DFT results

1. α-strontium metagermanate, p-type transport: HSE06+SOC Seebeck coefficient at 300 K and a carrier concentration of 1e+18 cm⁻³ 707 uV/K, Seebeck coefficient at 300 K and a carrier concentration of 1e+19 cm⁻³ 509 uV/K, Seebeck coefficient at 300 K and a carrier concentration of 1e+20 cm⁻³ 312 uV/K, Seebeck coefficient at 300 K and a carrier concentration of 1e+21 cm⁻³ 125 uV/K
2. cubic thallium vanadium sulfide (Tl<sub>3</sub>VS<sub>4</sub>) [No. 217], electron carriers: HSE06+SOC Seebeck coefficient at 300 K and a carrier concentration of 1e+18 cm⁻³ -510 uV/K, Seebeck coefficient at 300 K and a carrier concentration of 1e+19 cm⁻³ -321 uV/K, Seebeck coefficient at 300 K and a carrier concentration of 1e+20 cm⁻³ -194 uV/K, Seebeck coefficient at 300 K and a carrier concentration of 1e+21 cm⁻³ -123 uV/K
3. Cd4Al6MoO16 [I-43m], electrons: r²SCAN+SOC Seebeck coefficient at 300 K and a carrier concentration of 1e+18 cm⁻³ -409 uV/K, Seebeck coefficient at 300 K and a carrier concentration of 1e+19 cm⁻³ -218 uV/K, Seebeck coefficient at 300 K and a carrier concentration of 1e+20 cm⁻³ -71 uV/K
4. HgBeTe2 [I-42d], electrons: HSE06+SOC Seebeck coefficient at 300 K and a carrier concentration of 1e+18 cm⁻³ -468 uV/K, Seebeck coefficient at 300 K and a carrier concentration of 1e+19 cm⁻³ -287 uV/K, Seebeck coefficient at 300 K and a carrier concentration of 1e+20 cm⁻³ -137 uV/K, Seebeck coefficient at 300 K and a carrier concentration of 1e+21 cm⁻³ -39 uV/K
5. rhombohedral SnGa<sub>2</sub>MgO<sub>6</sub> [No. 146], electron carriers: r²SCAN+SOC Seebeck coefficient at 300 K and a carrier concentration of 1e+18 cm⁻³ -327 uV/K, Seebeck coefficient at 300 K and a carrier concentration of 1e+19 cm⁻³ -147 uV/K, Seebeck coefficient at 300 K and a carrier concentration of 1e+20 cm⁻³ -40 uV/K
6. SrAgTeF [P4/nmm], electrons: HSE06+SOC Seebeck coefficient at 300 K and a carrier concentration of 1e+18 cm⁻³ -316 uV/K, Seebeck coefficient at 300 K and a carrier concentration of 1e+19 cm⁻³ -139 uV/K, Seebeck coefficient at 300 K and a carrier concentration of 1e+20 cm⁻³ -38 uV/K
7. tetragonal Bi<sub>2</sub>OS<sub>2</sub> [No. 129], electron carriers: HSE06+SOC Seebeck coefficient at 300 K and a carrier concentration of 1e+18 cm⁻³ -470 uV/K, Seebeck coefficient at 300 K and a carrier concentration of 1e+19 cm⁻³ -272 uV/K, Seebeck coefficient at 300 K and a carrier concentration of 1e+20 cm⁻³ -89 uV/K, Seebeck coefficient at 300 K and a carrier concentration of 1e+21 cm⁻³ -19 uV/K
8. K2NiF4-type ZrSr<sub>2</sub>O<sub>4</sub>, p-type transport: HSE06+SOC Seebeck coefficient at 300 K and a carrier concentration of 1e+18 cm⁻³ 631 uV/K, Seebeck coefficient at 300 K and a carrier concentration of 1e+19 cm⁻³ 433 uV/K, Seebeck coefficient at 300 K and a carrier concentration of 1e+20 cm⁻³ 240 uV/K, Seebeck coefficient at 300 K and a carrier concentration of 1e+21 cm⁻³ 79 uV/K
9. tetragonal Pt<sub>2</sub>HfMgSb<sub>2</sub> [No. 122], p-type transport: r²SCAN+SOC (remark: The undoped crystal's own electrons and holes change the coefficient by 10 μV/K or more up to 10¹⁹ per cm³ at 300 K, up to 10¹⁹ at 600 K and up to 10²⁰ at 900 K, and the second set's often at heavier doping and lower temperature too. Those values hang on the gap, and on giving electrons and holes the same relaxation time. HSE06 gives these bands a gap of 0.07 eV) Seebeck coefficient at 300 K and a carrier concentration of 1e+18 cm⁻³ 56 uV/K, Seebeck coefficient at 300 K and a carrier concentration of 1e+19 cm⁻³ 166 uV/K, Seebeck coefficient at 300 K and a carrier concentration of 1e+20 cm⁻³ 79 uV/K, Seebeck coefficient at 300 K and a carrier concentration of 1e+21 cm⁻³ 29 uV/K
10. triclinic Cd(C<sub>2</sub>H<sub>6</sub>OS)<sub>2</sub>(SCN)<sub>2</sub> [No. 2], electron carriers: HSE06+SOC Seebeck coefficient at 300 K and a carrier concentration of 1e+18 cm⁻³ -680 uV/K, Seebeck coefficient at 300 K and a carrier concentration of 1e+19 cm⁻³ -482 uV/K, Seebeck coefficient at 300 K and a carrier concentration of 1e+20 cm⁻³ -286 uV/K, Seebeck coefficient at 300 K and a carrier concentration of 1e+21 cm⁻³ -103 uV/K
11. Na3SnSi3O9F [C2/m], electrons: HSE06+SOC Seebeck coefficient at 300 K and a carrier concentration of 1e+18 cm⁻³ -408 uV/K, Seebeck coefficient at 300 K and a carrier concentration of 1e+19 cm⁻³ -217 uV/K, Seebeck coefficient at 300 K and a carrier concentration of 1e+20 cm⁻³ -70 uV/K
12. La3ScO6 [R-3], electrons: r²SCAN+SOC Seebeck coefficient at 300 K and a carrier concentration of 1e+18 cm⁻³ -467 uV/K, Seebeck coefficient at 300 K and a carrier concentration of 1e+19 cm⁻³ -275 uV/K, Seebeck coefficient at 300 K and a carrier concentration of 1e+20 cm⁻³ -133 uV/K, Seebeck coefficient at 300 K and a carrier concentration of 1e+21 cm⁻³ -109 uV/K
13. tetragonal tantalum(IV) oxide (TaO<sub>2</sub>) [No. 88], p-type transport: HSE06+SOC (remark: The holes are so heavy that they may hop rather than move in bands, which the calculation assumes) Seebeck coefficient at 300 K and a carrier concentration of 1e+18 cm⁻³ 671 uV/K, Seebeck coefficient at 300 K and a carrier concentration of 1e+19 cm⁻³ 473 uV/K, Seebeck coefficient at 300 K and a carrier concentration of 1e+20 cm⁻³ 277 uV/K, Seebeck coefficient at 300 K and a carrier concentration of 1e+21 cm⁻³ 114 uV/K
14. ZnGa2O4 [Imma], electrons: r²SCAN+SOC Seebeck coefficient at 300 K and a carrier concentration of 1e+18 cm⁻³ -318 uV/K, Seebeck coefficient at 300 K and a carrier concentration of 1e+19 cm⁻³ -140 uV/K, Seebeck coefficient at 300 K and a carrier concentration of 1e+20 cm⁻³ -37 uV/K
15. monoclinic ZrPO<sub>4</sub>F [No. 15], p-type transport: HSE06+SOC (remark: The holes are so heavy that they may hop rather than move in bands, which the calculation assumes) Seebeck coefficient at 300 K and a carrier concentration of 1e+18 cm⁻³ 782 uV/K, Seebeck coefficient at 300 K and a carrier concentration of 1e+19 cm⁻³ 584 uV/K, Seebeck coefficient at 300 K and a carrier concentration of 1e+20 cm⁻³ 385 uV/K, Seebeck coefficient at 300 K and a carrier concentration of 1e+21 cm⁻³ 186 uV/K
16. rhombohedral Ga<sub>4</sub>CdSb<sub>4</sub>S [No. 160], electron carriers: r²SCAN+SOC (remark: The undoped crystal's own electrons and holes change the coefficient by 10 μV/K or more up to 10¹⁸ per cm³ at 600 K and up to 10¹⁹ at 900 K, and the second set's often at heavier doping and lower temperature too. Those values hang on the gap, and on giving electrons and holes the same relaxation time. r2SCAN usually makes a gap too narrow. HSE06 gives these bands a gap of 0.55 eV) Seebeck coefficient at 300 K and a carrier concentration of 1e+18 cm⁻³ -143 uV/K, Seebeck coefficient at 300 K and a carrier concentration of 1e+19 cm⁻³ -60 uV/K, Seebeck coefficient at 300 K and a carrier concentration of 1e+20 cm⁻³ -50 uV/K
17. CdIn4As4S [R3m], holes: HSE06+SOC Seebeck coefficient at 300 K and a carrier concentration of 1e+18 cm⁻³ 345 uV/K, Seebeck coefficient at 300 K and a carrier concentration of 1e+19 cm⁻³ 157 uV/K, Seebeck coefficient at 300 K and a carrier concentration of 1e+20 cm⁻³ 57 uV/K, Seebeck coefficient at 300 K and a carrier concentration of 1e+21 cm⁻³ 25 uV/K
18. witherite (barium carbonate), p-type transport: HSE06+SOC Seebeck coefficient at 300 K and a carrier concentration of 1e+18 cm⁻³ 715 uV/K, Seebeck coefficient at 300 K and a carrier concentration of 1e+19 cm⁻³ 516 uV/K, Seebeck coefficient at 300 K and a carrier concentration of 1e+20 cm⁻³ 320 uV/K, Seebeck coefficient at 300 K and a carrier concentration of 1e+21 cm⁻³ 132 uV/K
19. NaCl-type scandium monoantimonide, electron carriers: HSE06+SOC Seebeck coefficient at 300 K and a carrier concentration of 1e+18 cm⁻³ -6 uV/K, Seebeck coefficient at 300 K and a carrier concentration of 1e+19 cm⁻³ -6 uV/K, Seebeck coefficient at 300 K and a carrier concentration of 1e+20 cm⁻³ -6 uV/K, Seebeck coefficient at 300 K and a carrier concentration of 1e+21 cm⁻³ -7 uV/K
20. cubic Ga<sub>7</sub>InSb<sub>8</sub> [No. 216], p-type transport: HSE06+SOC Seebeck coefficient at 300 K and a carrier concentration of 1e+18 cm⁻³ 389 uV/K, Seebeck coefficient at 300 K and a carrier concentration of 1e+19 cm⁻³ 201 uV/K, Seebeck coefficient at 300 K and a carrier concentration of 1e+20 cm⁻³ 66 uV/K
21. tetragonal bismuth(V) fluoride (BiF<sub>5</sub>) [No. 87], electron carriers: r²SCAN+SOC Seebeck coefficient at 300 K and a carrier concentration of 1e+18 cm⁻³ -486 uV/K, Seebeck coefficient at 300 K and a carrier concentration of 1e+19 cm⁻³ -291 uV/K, Seebeck coefficient at 300 K and a carrier concentration of 1e+20 cm⁻³ -119 uV/K, Seebeck coefficient at 300 K and a carrier concentration of 1e+21 cm⁻³ -32 uV/K
22. tetragonal aluminium thiophosphate (AlPS<sub>4</sub>) [No. 112], p-type transport: r²SCAN+SOC Seebeck coefficient at 300 K and a carrier concentration of 1e+18 cm⁻³ 554 uV/K, Seebeck coefficient at 300 K and a carrier concentration of 1e+19 cm⁻³ 359 uV/K, Seebeck coefficient at 300 K and a carrier concentration of 1e+20 cm⁻³ 187 uV/K, Seebeck coefficient at 300 K and a carrier concentration of 1e+21 cm⁻³ 87 uV/K
23. YNb3S6 [P63/mcm], holes: HSE06+SOC Seebeck coefficient at 300 K and a carrier concentration of 1e+18 cm⁻³ 413 uV/K, Seebeck coefficient at 300 K and a carrier concentration of 1e+19 cm⁻³ 222 uV/K, Seebeck coefficient at 300 K and a carrier concentration of 1e+20 cm⁻³ 83 uV/K, Seebeck coefficient at 300 K and a carrier concentration of 1e+21 cm⁻³ 39 uV/K
24. triclinic RuSi<sub>4</sub>P<sub>4</sub> [No. 1], p-type transport: HSE06+SOC Seebeck coefficient at 300 K and a carrier concentration of 1e+18 cm⁻³ 606 uV/K, Seebeck coefficient at 300 K and a carrier concentration of 1e+19 cm⁻³ 410 uV/K, Seebeck coefficient at 300 K and a carrier concentration of 1e+20 cm⁻³ 225 uV/K, Seebeck coefficient at 300 K and a carrier concentration of 1e+21 cm⁻³ 75 uV/K